Simulation summary

amorphous WO3 with 4.1 OH per nm² (a model of tungsten's native oxide) versus amorphous Si3N4 with 4.3 NH2 and 4.3 NH per nm², initial uptake of bis(acetylacetonato)dioxomolybdenum with no inhibitor, precursor partial pressure 10 Pa
functional: transition-state theory on optB88-vdW//r2SCAN+rVV10 (no better than guessing on published processes)
remark: r2SCAN+rVV10 missed its lab check on sticking probabilities; first steps on ideal surfaces, not a film's selectivity; one patch of a glass that a learned potential made; the limits are for a further step that takes 1 s or no time; the slab has a lower form; this approach missed its lab check on selectivity; uptake on Si3N4 may be too low; uptake on oxidised W is rough
log₁₀ of uptake rate on oxidized W over Si3N4 (lower limit, 350 °C): -2.9
upper limit of the base-10 logarithm of the uptake rate on oxidised tungsten relative to Si3N4 at 350 °C: -0.1